Calculated properties

With HSE06 hybrid DFT, we obtain for a C-for-Al substitution adjacent to a Zr-for-Al substitution in alpha-aluminium oxide (charge -1, spin 1/2, about C1 symmetry, nucleus: Zr with 7 O at 1.91 to 2.82 Å and 1 C at 2.24 Å, part of the defect, 2.24 Å from the atom with the most spin) (remark: this charge is never the stable one) a f component of the site's PAW-sphere spin magnetisation of 0.001 electrons.